DFT results

HSE06 (partly with r2SCAN force constants) + T-matrix and Boltzmann transport gives P_i in 4H-SiC (P6_3mc) (4H structure, charge state +1, defect density 1e20 cm^-3, orientationally averaged, electron-phonon scattering not included) (remark: the same calculation in r2SCAN missed its lab check on dopants that give free carriers; the defect's scattering is probably a little low; from a small supercell, whose images affect the defect strongly) a lattice thermal conductivity at 200 K of 259 W/(m K), a lattice thermal conductivity at 400 K of 122 W/(m K) and a lattice thermal conductivity at 600 K of 85.6 W/(m K).